Simulation summary

- Cu3 Ge2 Sr1 (P6₃/mmc, #194), neutral Sr self-interstitial, 36-atom cell, from the pure elements: r²SCAN+SOC (remark: doubtful: it includes the strain energy of another functional's geometry) formation enthalpy 2.58 eV
- Cr1 Ga2 Ir1 (110) (Fm3̄m, #225), 8.5 Å film: HSE06 calculated VBM–CBM gap 0.00 eV